As measured, unstrained VB2 (P6/mmm) has a Debye temperature of 693 K (calorimetric, low-temperature heat capacity). With PBEsol, we obtain for vanadium diboride (P6/mmm, #191) (cell parameters taken from TaB2) a Debye temperature from elastic wave velocities of 906.5 K.
Calculations on palladium gold tin antimonide (PdAuSnSb) (P3m1, #156) with PBEsol yield a Debye temperature from elastic wave velocities of 204.0 K.
With PBEsol, we obtain for CuAu-ordered GaAlN2 a Debye temperature from elastic wave velocities of 723.3 K.
With PBEsol, we obtain for Hf4CN3 (Pm-3m) a Debye temperature from elastic wave velocities of 536.3 K.
With LDA, we obtain for scandium yttrium aluminum nitride (ScY2AlN4) (Cmmm, #65) a Debye temperature from elastic wave velocities of 704.1 K.
In experiments on GaP (sphalerite, F-43m), the Debye temperature is 446 K. Calculations on hexagonal gallium monophosphide with PBEsol yield a Debye temperature from elastic wave velocities of 429.7 K.
With PBEsol, we obtain for Mg2PI (R-3m) a Debye temperature from elastic wave velocities of 311.4 K.
Calculations on scandium indium nitride (ScInN2) (P-4m2, #115) with PBEsol yield a Debye temperature from elastic wave velocities of 394.5 K.
Calculations on L10 PtCd with PBEsol yield a Debye temperature from elastic wave velocities of 253.5 K.
With optB86b-vdW, we obtain for B2 PdCa a Debye temperature from elastic wave velocities of 238.3 K.
Calculations on TiSiC2 (P-4m2, #115) with PBEsol yield a Debye temperature from elastic wave velocities of 591.4 K.
In the lab, ZnO (P63mc) shows a Debye temperature of 415 K. With PBEsol, we obtain for zinc monoxide a Debye temperature from elastic wave velocities of 387.3 K.